With r2SCAN, we obtain for the Nb-Ir-Ga compound Nb4Ir5Ga (space group Pmmm) a per-atom electron population of the occupied Nb(4d) states of 4.2, an occupied Nb 4d band centre relative to E_F of -2.87 eV, a per-atom electron population of the occupied Ir(5d) states of 7.9, an occupied Ir 5d band centre relative to E_F of -3.25 eV, a per-atom electron population of the occupied Ga(4s) states of 1.1 and an occupied Ga 4s band centre relative to E_F of -7.65 eV. Calculations on cesium manganese indium bromide (CsMnIn2Br5) (space group I4/mcm) with r2SCAN+U+rVV10 yield a formation energy relative to the convex hull of 42 meV per atom and a density ρ of 4.57 g/cm3. With r2SCAN, we obtain for the Sc-Zn-Al compound Sc2ZnAl2 (space group P4/mbm) a per-atom electron population of the occupied Sc(3d) states of 1.9, an occupied Sc 3d band centre relative to E_F of -1.24 eV, a per-atom electron population of the occupied Zn(3d) states of 9.9, an occupied Zn 3d band centre relative to E_F of -7.38 eV, a per-atom electron population of the occupied Al(3p) states of 2.7 and an occupied Al 3p band centre relative to E_F of -2.51 eV. Calculations on BaSr2Ca4 (space group P3m1) with r2SCAN yield a Ba-5d N(E_F) per eV per Ba atom of 0.81, a Sr-4d N(E_F) per eV per Sr atom of 0.53 and a Ca-3d N(E_F) per eV per Ca atom of 0.38.